Computed values

compound	symmetry	system	expt.	functional	remark	result
GaHf₂NbO₈	I4̄2m	(100) slab	-	DFT (PBEsol)	-	surface energy 1.34 J/m²
La₃Cu₃BiSb₃	C2	-	-	hybrid DFT (HSE06)	-	calculated least direct gap 0.55 eV
Bi4As3Se	Pm	-	-	r2SCAN+rVV10	-	volume 27.7 Å³ per atom
Nb2O3F3	I213	-	-	r2SCAN+rVV10	-	bulk modulus 81 GPa
Cu3Ti2Ta2O12	Pn-3	-	-	r2SCAN+U with the gap of HSE06, with independent particles	-	film's extinction coefficient k at 193 nm 1.16; film's refractive index n at 193 nm 2.19
Ba7Th(BO3)6	R-3	temperature: 300	-	Boltzmann equation in r2SCAN	-	mean width of the phonons, as a share of their frequency, at 300 K by the Boltzmann equation in r2SCAN 9.02 %
HfNiSi	Pnma	-	-	Boltzmann equation in r2SCAN	-	share of the lattice thermal conductivity that is tunnelling between modes at 300 K by the Boltzmann equation in r2SCAN 0.48 %; mean width of the phonons, as a share of their frequency, at 300 K by the Boltzmann equation in r2SCAN 0.59 %
Li₅Ga₂Al₂	P3̄m1	(011̄1) slab	-	DFT (PBEsol)	-	work function 3.14 eV
In2ZrSe3	P21/m	-	-	r2SCAN+rVV10	-	density 5.69 g/cm³; energy above competing phases 39 meV/atom; cohesive energy 4.19 eV/atom
ThCuSi	P63/mmc	-	-	Meep, on r2SCAN	-	contrast of the mask's dense lines 93.9 %; mask's difference in best focus between two pitches 6.3 nm
Th₂Mn₆CoNiP₂₄	R3̄	double counting: fixed, bands: r2scan, kelvin: 600	-	r2SCAN+DMFT at 600 K with a fixed double counting, paramagnetic, with an assumed rate for phonons	-	resistivity at 600 K by DMFT 340 μΩ cm
potassium cuprate(III)	Cmcm	-	-	r2SCAN+U	-	calculated least direct gap 1.86 eV
TiWO₄	Cmcm	-	-	r2SCAN+rVV10	-	spin polarisation of the current, negative for the minority spin 0.00 %; root-mean-square Fermi velocity 2.29 10⁵ m/s; lowest plasma frequency of any direction 1.47 eV; resistivity times mean free path 27.6 10⁻¹⁶ Ω m²; resistivity times mean free path, along the best axis 19.2 10⁻¹⁶ Ω m²; resistivity times mean free path, along the worst axis 49.3 10⁻¹⁶ Ω m²
TiNb₅SnTe	Pmm2	-	-	r2SCAN+rVV10	-	bulk modulus 171 GPa
RbNa2PO4	Pna21	-	-	DFT (r2SCAN)	without LO-TO splitting	top optical phonon 1084 cm⁻¹
Li2CaSi	Fm-3m	-	-	hybrid DFT (HSE06)	-	calculated band gap 0.32 eV
Pt2Ga2Al	P3m1	-	-	r2SCAN, from the Fermi surface	-	mean plasma frequency 5.56 eV
Pb₄Sn₂TaSbO₁₃	C2	-	-	r2SCANh	-	calculated least direct gap 2.65 eV; density 8.82 g/cm³; energy above competing phases -4 meV/atom
Be2TaN3	Cc	-	-	DFT (r2SCAN)	-	net moment 0.00 μB per atom
YCoGe	P4/nmm	-	-	DFT (r2SCAN)	-	volume 18.6 Å³ per atom
Hg2ReO5	P-1	-	-	DFT (r2SCAN)	-	net moment 0.00 μB per atom
Ag2SnCl6	P-31m	-	-	r2SCAN+rVV10	-	shear modulus 9 GPa; Young's modulus 26 GPa
PrAuO₂	R3̄m	-	-	r2SCAN+rVV10	-	volume 18.8 Å³ per atom
HgIn₂Te₄	P4̄2c	-	HgIn2Te4 (phase not stated): smallest direct gap 0.94 eV	hybrid DFT (HSE06)	-	calculated least direct gap 1.42 eV